Compound	Symmetry	Case	Theory	Remark	Formation energy [eV/atom]	lab value
Ni3Zn3Ga	R-3m	-	BLYP	doubtful: it includes the strain energy of another functional's geometry	-0.22	-
GaAlTe₃	#9	-	LDA	doubtful: it includes the strain energy of another functional's geometry	-0.31	-
BaSrGe₃	#63	-	HSE06	doubtful: it includes the strain energy of another functional's geometry	-0.54	-
Ti₂CrIr	#225	-	r²SCAN+rVV10	doubtful: it includes the strain energy of another functional's geometry	-0.58	-
BaRh2Sb	R-3m	-	OFR2	doubtful: it includes the strain energy of another functional's geometry	-0.54	-
RbTlO	#12	-	PBEsol	-	-0.96	-
La₃Ni₇Cu₂	#12	-	HSE06	doubtful: it includes the strain energy of another functional's geometry	-0.23	-
Cs3IrF6	C2/m	-	SevenNet-l3i5 (machine-learned potential)	-	-2.31	-
Ce₂S₃ (cerium(III) sulfide)	#62	-	r2SCAN	doubtful: it includes the strain energy of another functional's geometry	-2.38	Ce2S3 (phase not stated): formation enthalpy -284.4 kcal/mol (298 K, recalculated from published reaction heats)
Pb₄S₇O	#146	-	r2SCAN	-	-0.36	-
Sr₂Cu₆As₅	#139	-	r2SCAN	-	-0.46	-
Ba₂ZrTaO₆	#225	-	MACE-MPA-0 (machine-learned potential)	-	-3.19	-
LuCuIn	#189	-	PBEsol	-	-0.42	-
Ca2Pd6Ge3	P-62m	-	r2SCAN	-	-0.66	-
Mo4S2Te3Se3	Pm	-	r²SCAN+rVV10+SOC	-	-0.63	-
H₄MnS₂Cl₂	#12	-	r²SCAN+D3(BJ)	-	-0.66	-
bixbyite indium(III) oxide	#206	-	TM	doubtful: it includes the strain energy of another functional's geometry	-1.75	formation enthalpy -930.9 kJ/mol (298 K)
Cu₂ZrTe₃	#12	-	r2SCAN	-	-0.61	-
Y₂Ni₂AlGa₃	#8	-	PBEsol	-	-0.69	-
BaNb₂O₆ (barium metaniobate)	#12	-	MACE-MPA-0 (machine-learned potential)	-	-2.92	-
InCdTiCl₆	#149	-	r²SCAN+rVV10	doubtful: it includes the strain energy of another functional's geometry	-1.55	-
HfZr2TiN4	P4mm	-	PET-OMat-S (machine-learned potential)	-	-1.78	-
In₅GaTeSe₅	#8	2D sheet, 1-layer-thick film	SCAN	doubtful: it includes the strain energy of another functional's geometry	-0.55	-
Sn₄BiTe₅	#87	-	optB86b-vdW	doubtful: it includes the strain energy of another functional's geometry	-0.26	-
BaBF5	Pmn21	-	r²SCAN-L	doubtful: it includes the strain energy of another functional's geometry	-3.45	-
MgZn2Se2Te	Cm	-	MS0	doubtful: it includes the strain energy of another functional's geometry	-0.81	-
In₄HgTe₃	#13	-	r²SCAN+D3(BJ)-ATM	doubtful: it includes the strain energy of another functional's geometry	-0.29	-
YZr₂Zn₉	#166	-	r2SCAN	-	-0.35	-
MgY₃Pd₂CuAl₂	#38	-	PBEsol	-	-0.67	-
Rh3BSn	P4/mbm	-	r2SCAN	-	-0.45	-
Ag3In2Sn2	C2/m	-	OFR2	doubtful: it includes the strain energy of another functional's geometry	0.05	-
MgSc₂Br₆	#12	2D sheet, 1-layer-thick film	optB88-vdW	doubtful: it includes the strain energy of another functional's geometry	-1.77	-